First-principles data

| crystal | symmetry | theory | remark | result |
|---|---|---|---|---|
| Al3NP2 | C222 | PET-OMAD-S+D3(BJ) (machine-learned potential) | - | Voigt–Reuss–Hill shear modulus 50.55 GPa; E_VRH 132.1 GPa; polycrystalline Poisson's ratio ν (Hill average) 0.307; Vickers hardness (empirical model) 7.634 GPa; longitudinal acoustic velocity (polycrystalline average) 8.195 km s⁻¹; transverse sound velocity vt of the polycrystalline aggregate 4.326 km s⁻¹ |
| BaSrLaRuO6 | R3 | MACE-MPA-0 (machine-learned potential) | not the ground state | Voigt–Reuss–Hill shear modulus 40.16 GPa; E_VRH 107.8 GPa; ω_max(Γ) of the simulation cell 695.1 cm^-1; ΔH_mix relative to Ba2LaRuO6 (R-3) and Sr2LaRuO6 (R-3) 8.411 meV atom⁻¹; polycrystalline Poisson's ratio ν (Hill average) 0.343; longitudinal acoustic velocity (polycrystalline average) 5.311 km s⁻¹ |
| BaLuO6I | P312, no. 149 | BLYP | - | Voigt–Reuss–Hill shear modulus 29.94 GPa; E_VRH 78.51 GPa; c11 146.8 GPa; c12 76.84 GPa; c13 40.81 GPa |
| AuSn2In | P4/mmm, no. 123 | PET-MAD-S 1.6 (machine-learned potential) | - | Voigt–Reuss–Hill shear modulus 9.32 GPa; E_VRH 26.63 GPa; polycrystalline Poisson's ratio ν (Hill average) 0.428; longitudinal acoustic velocity (polycrystalline average) 2.763 km s⁻¹; transverse sound velocity vt of the polycrystalline aggregate 0.981 km s⁻¹; θD from the mean sound velocity 115.8 K |
| LaInSe2 | Amm2, no. 38 | GGA-PBEsol | - | Voigt–Reuss–Hill shear modulus 35.81 GPa; E_VRH 90.44 GPa; polycrystalline Poisson's ratio ν (Hill average) 0.263; longitudinal acoustic velocity (polycrystalline average) 4.073 km s⁻¹; transverse sound velocity vt of the polycrystalline aggregate 2.310 km s⁻¹; θD from the mean sound velocity 259.9 K |
| Ta2Ni4Al3Ga3 | I4/mmm, no. 139 | MACE-MPA-0 (machine-learned potential) | - | Voigt–Reuss–Hill shear modulus 63.29 GPa; E_VRH 169.0 GPa; c11 251.7 GPa; c12 119.9 GPa; c13 148.8 GPa; c33 200.5 GPa |
| V3Co4Zn | R-3m, no. 166 | MACE-MPA-0 (machine-learned potential) | - | Voigt–Reuss–Hill shear modulus 37.44 GPa; E_VRH 104.8 GPa; c11 273.7 GPa; c12 143.3 GPa; c13 118.8 GPa; c33 258.6 GPa |
| CdHg2Se2Te | Imm2 | PET-OMat-S (machine-learned potential) | - | Voigt–Reuss–Hill shear modulus 13.44 GPa; E_VRH 36.14 GPa; polycrystalline Poisson's ratio ν (Hill average) 0.345; longitudinal acoustic velocity (polycrystalline average) 2.889 km s⁻¹; transverse sound velocity vt of the polycrystalline aggregate 1.407 km s⁻¹; θD from the mean sound velocity 147.3 K |
| ordered Mg0.2Zn0.8Se | I-4m2, no. 119 | PET-MAD-S 1.6 (machine-learned potential) | - | Voigt–Reuss–Hill shear modulus 26.74 GPa; E_VRH 69.52 GPa; c11 100.8 GPa; c12 25.33 GPa; c13 46.56 GPa; c33 82.44 GPa |
| In5AlAs6 | R3, no. 146 | GGA-PBEsol | - | Voigt–Reuss–Hill shear modulus 27.41 GPa; E_VRH 70.97 GPa; c11 97.13 GPa; c12 42.75 GPa; c13 31.14 GPa; c33 113.3 GPa |
| Pb3Zr2HfO9 | P3m1 | SevenNet-0+D3(BJ) (machine-learned potential) | - | Voigt–Reuss–Hill shear modulus 51.27 GPa; E_VRH 135.6 GPa; c11 223.8 GPa; c12 97.85 GPa; c13 82.28 GPa; c33 182.1 GPa |
| TaPd6Zn | P4/mmm, no. 123 | MACE-MPA-0 (machine-learned potential) | - | Voigt–Reuss–Hill shear modulus 75.84 GPa; E_VRH 199.0 GPa; c11 253.2 GPa; c12 146.2 GPa; c13 138.0 GPa; c33 238.3 GPa |